Simulation summary

hexagonal platinum monogermanide [P6₃/mmc, #194]
functional: vdW-DF-cx
density of states N(E) averaged over approximately E_F ± 0.2 eV: 0.465 states/eV per atom
mean Fermi velocity ⟨v_F⟩: 7.510 10⁵ m/s
total-energy difference E − E_Pnma: 63.86 meV atom⁻¹

rhombohedral ordered ZnS₀.₅Se₀.₅ [R3m, #160]
functional: AM05
computed VBM–CBM gap: 1.66 eV

ScGaN2 [R-3m]
functional: GW (G0W0@PBE)
computed VBM–CBM gap: 2.64 eV

hexagonal Co₃Ta₃GeSi₂ [P-6, #174]
functional: SevenNet-l3i5 (machine-learned potential)
formation enthalpy: -0.54 eV/atom